DFT results

[DFT-PBE] Si4C3Ge (space group No. 215), point defect P_C, 1 in 12: ΔE_sub = -0.9 eV
[DFT-PBE] MgZnGeO4 (space group C2/m): orientationally averaged electronic relative permittivity εr,∞ = 3.681, direction-averaged n(0) = 1.919
[PBE+D3(BJ)] MoW2S3Se3 (space group No. 8), 2D slab, 2 layers: cleavage energy Ecl = 0.6 J m-2
[PBE+D3(BJ)] WMo3S8 (space group Pmm2), neutral Mo vacancy (site 3 of 3), 24-atom cell, from the pure elements: defect formation energy = 6.9 eV
[DFT-PBE] Ga6PAs3Sb2 (space group No. 1): unit-cell edge length a = 4.152 Å, unit cell dimension b = 7.191 Å, c = 10.97 Å
[DFT-PBE] ZnCdTe2 (space group No. 160), (11-20) surface, 4.5 Å film: E_vac − E_CBM = 3.3 eV
[WC] LaPtNiSi2 (space group I4mm): density of states N(E) averaged over approximately EF ± 0.2 eV = 0.435 states/eV per atom
[DFT (r2SCAN)] tetragonal perovskite HfSrO3 (remark: doubtful): hole eff. mass (directional harmonic avg.) = 2.137 m_0
[DFT (r2SCAN)] Cu5As2O10 (space group P-1) (remark: doubtful): unit-cell edge length a = 5.129 Å, unit cell dimension b = 6.255 Å, c = 6.288 Å, D_calc = 5.315 g/cm3, mean nearest-neighbour (NN) spacing = 1.774 Å, mean bond length at the As site for 4-fold coordination = 1.698 Å
[DFT (LDA)] GeSi3 (space group No. 5), (100) surface, 13.5 Å film, hydrogen-capped: E_vac − EF = 4.3 eV
[rev-vdW-DF2] MoWNbSi6 (space group No. 42) (remark: doubtful: the average over energy may be far from the value at the Fermi level itself, and can even change the other way): density of states N(E) averaged over approximately EF ± 0.4 eV = 0.254 states/eV per atom
[r2SCAN+D3(BJ)] Zn3CdO4 (space group No. 156), neutral point defect Zn_Cd (site 2 of 2), 48-atom cell, from the pure elements: defect formation energy = -1.2 eV